Computed values

| Crystal | Space group | Case | Theory | Remark | Result |
|---|---|---|---|---|---|
| SiO2 | - | recoiling Si atom, α-quartz structure, bonded to 4 O, 180-atom cell at 0 K, kicked along [-0.41 0.18 0.24 -1], 51° from pointing at a bonded neighbour, on a line that passes 1.2 Å from the O atom 1.1 Å ahead, one trajectory after a recoil of 32.6 eV | r²SCAN | not checked against measurements | potential energy over the perfect crystal's (at the trajectory's highest frame) 24.64 eV |
| InGaZnO4 | - | recoiling O atom, layered, Ga/Zn-ordered structure, axes b < a < c, bonded to 2 Ga and 2 Zn, 182-atom cell at 0 K, kicked along [0.39 -1 -0.17], 62° from pointing at a bonded neighbour, on a line that passes 0.5 Å from the O atom 4.2 Å ahead, one trajectory after a recoil of 14.3 eV | RPBE on r2SCAN geometries | not checked against measurements; may be off, as a trajectory didn't conserve energy well; may depend on the k-points and the cell's size | potential energy over the perfect crystal's (at the trajectory's highest frame) 10.82 eV |
| cubic magnesium oxide (MgO) | Fm-3m | lattice Mg atom given an initial recoil energy, 74 eV transferred to an atom coordinated to 6 O, single event, 184 atoms per cell, 0 K, initial momentum along [-1 -0.88 -0.23], 42° off the direction to a bonded atom, Mg lying 2.9 Å downrange at a lateral offset of 0.6 Å | RPBE on r2SCAN geometries | not checked against measurements | potential energy over the perfect crystal's (at the trajectory's highest frame) 47.66 eV |
| tungsten diselenide (WSe2) | - | lattice W atom given an initial recoil energy, 2H, PKA with 6 Se neighbours, 150 atoms, T = 0 K, r2SCAN+rVV10 lattice, direction [-0.32 1 -0.68 -0.47], 16° from the closest bond vector, passing 0.7 Å from the Se atom 2.4 Å ahead, one run with E_PKA = 29.7 eV | r2SCAN molecular dynamics | - | potential energy over the perfect crystal's (at 94.43 fs) 20.15 eV; potential energy over the perfect crystal's (at 142.3 fs) 20.46 eV; potential energy over the perfect crystal's (at 209.8 fs) 21.93 eV; potential energy over the perfect crystal's (at 318.81 fs) 19.82 eV; potential energy over the perfect crystal's (at 469.8 fs) 18.38 eV; potential energy over the perfect crystal's (at 709.74 fs) 17.35 eV |
| Sb2Te3 | - | recoiling Te atom, tetradymite structure, bonded to 3 Sb, 140-atom cell at 0 K, at r2SCAN+rVV10's lattice, kicked about 3° off [11-20], 42° from pointing at a bonded neighbour, on a line that passes 0.2 Å from the Te atom 4.3 Å ahead, one trajectory after a recoil of 8.29 eV | r²SCAN | not checked against measurements | potential energy over the perfect crystal's (at the trajectory's highest frame) 6.10 eV |
| cubic boron nitride (BN) | F-43m | lattice B atom given an initial recoil energy, 184-atom simulation box at 0 K, one trajectory at recoil energy 35.7 eV, 4 bonded N neighbours, knock-on along [-1 -0.72 0.65] at 11° to the direction towards one of them, N atom 1.5 Å forward along the recoil axis and 0.3 Å off it | HSE06 on r2SCAN geometries | not checked against measurements | potential energy over the perfect crystal's (at the trajectory's highest frame) 27.08 eV |